First-principles data

LuGG garnet, neutral Lu-site vacancy, Lu-rich
functional: r²SCAN
formation enthalpy: 14.9 eV

BaZn$_3$(BO$_3$)$_2$F$_2$ (P$\bar{3}$), neutral F-site vacancy, F-rich
functional: r²SCAN
formation enthalpy: 5.8 eV

LaNi$_2$AsN (Cmcm), neutral Ni-site vacancy, Ni-rich
functional: r²SCAN
formation enthalpy: 0.9 eV

Hf2Zn (I4/mmm), neutral Hf vacancy, Hf-rich
functional: r²SCAN
remark: ends as Zn on Hf's site beside a vacancy of Zn
formation enthalpy: 2.3 eV

L12 ScPt$_3$ (Pm$\bar{3}$m), neutral Sc-site vacancy, Sc-rich
functional: r²SCAN
formation enthalpy: 5.5 eV

Cd$_2$TeSe (P3m1), neutral Cd-site vacancy, cadmium-rich environment, lattice site 1b: x/a = 1/3, y/b = 2/3, z/c = 0.47
functional: r2SCAN+rVV10
formation enthalpy: 2.6 eV

Pd$_7$Se$_2$ (P2$_1$/c), neutral Se-site vacancy, Se-rich
functional: r²SCAN
formation enthalpy: 1.9 eV

Nb$_5$Se$_4$ (I4/m), neutral Se-site vacancy, Se-rich
functional: r²SCAN
formation enthalpy: 3.4 eV

germanium(IV) sulfate (Ge(SO$_4$)$_2$) (C2/c), neutral Ge-site vacancy, Ge-rich
functional: r2SCAN+rVV10
formation enthalpy: 8.6 eV

cobalt pyroborate (Co$_2$B$_2$O$_5$) (P$\bar{1}$), neutral O-site vacancy, Wyckoff 2i, x = 0.06, y = 0.86, z = 0.3, oxygen-rich growth
functional: r2SCAN+U
formation enthalpy: 6.0 eV

Sc4TaRh5 (P4/mmm), neutral Rh vacancy, site 2h at 0.5 0.5 0.09, Rh-rich
functional: r²SCAN
formation enthalpy: 2.0 eV

L12 NbRh$_3$, neutral Nb-site vacancy, Nb-rich
functional: r²SCAN
formation enthalpy: 4.3 eV

LaAlSn (I4$_1$md), neutral La-site vacancy, La-rich
functional: r²SCAN
formation enthalpy: 3.1 eV

CuAl2-type Ta$_2$Ni (I4/mcm), neutral Ta-site vacancy, Ta-rich
functional: r²SCAN
remark: ends as Ni on Ta's site beside a vacancy of Ni
formation enthalpy: 3.3 eV

UFe2B6 (uranium iron boride) (Immm), neutral boron vacancy defect, site 4h at 0 0.14 0.5, B-rich
functional: r²SCAN
formation enthalpy: 1.6 eV

hexagonal barium zirconium selenide, neutral Zr-site vacancy, Zr-rich
functional: r2SCAN+rVV10
remark: Another defect let the crystal relax to a form that is 21 meV per atom lower, so the crystal is unstable at 0 K, and these numbers are for the undistorted form
formation enthalpy: 6.7 eV

HfPtSi (Pnma), neutral Pt-site vacancy, Pt-rich
functional: r²SCAN
formation enthalpy: 3.0 eV

γ-Na2B4O7 (P-1), neutral O vacancy, site 2i at 0.17 0.95 0.21, O-rich
functional: r²SCAN
formation enthalpy: 5.8 eV

Sc$_9$Mg$_3$O$_2$ (P$\bar{3}$m1), neutral Mg-site vacancy, 2d position, fractional coordinates 1/3, 2/3, 0.66, magnesium-rich environment
functional: r²SCAN
formation enthalpy: 2.7 eV

NiBi$_3$ (Pnma), neutral Ni-site vacancy, Ni-rich
functional: r2SCAN+rVV10
formation enthalpy: 0.3 eV

verbeekite (palladium diselenide), neutral Pd-site vacancy, Pd-rich
functional: r²SCAN
formation enthalpy: 2.1 eV

NbW$_5$Mo$_4$ (P4/mmm), neutral Nb-site vacancy, Nb-rich
functional: r²SCAN
remark: ends as W on Nb's site beside a vacancy of W
formation enthalpy: 3.6 eV

SrRuO$_4$ (I4$_1$/a), neutral Sr-site vacancy, Sr-rich
functional: r²SCAN
formation enthalpy: 8.0 eV

calcite-type scandium orthoborate, neutral Sc-site vacancy, Sc-rich
functional: r²SCAN
formation enthalpy: 15.6 eV

In$_3$AlSb$_4$ (I$\bar{4}$2m), neutral In-site vacancy, 4d site (0, 0.5, 0.25), under In-rich conditions
functional: r2SCAN+rVV10
formation enthalpy: 2.7 eV

TiPdSi (Pnma), neutral Ti-site vacancy, Ti-rich
functional: r²SCAN
formation enthalpy: 3.5 eV

nickel ultraphosphate (NiP$_4$O$_{11}$) (P2$_1$/c), neutral P-site vacancy, 4e (0.33, 0.63, 0.04), P-rich environment
functional: r2SCAN+U
formation enthalpy: 9.9 eV

rubidium uranyl trinitrate (RbUO$_2$(NO$_3$)$_3$) (R$\bar{3}$c), neutral O-site vacancy, 18e (0.44, 0, 0.25), O-rich environment
functional: r²SCAN
formation enthalpy: 1.3 eV

Mg$_2$CrRh$_5$B$_2$ (P4/mbm), neutral Rh-site vacancy, 8j site at (0.07, 0.22, 0.5), Rh-rich conditions
functional: r²SCAN
formation enthalpy: 2.4 eV

η2-CuAl (C2/m), neutral Cu vacancy, site 4i at 0.11 0 0.45, Cu-rich
functional: r²SCAN
formation enthalpy: 0.9 eV

vacancy-ordered double perovskite dipotassium hexachloropalladate, neutral Pd-site vacancy, Pd-rich
functional: r²SCAN
remark: ends as Cl on Pd's site beside a vacancy of Cl
formation enthalpy: 4.5 eV

CsCl-type ScAu, neutral Au-site vacancy, Au-rich
functional: r²SCAN
formation enthalpy: 2.0 eV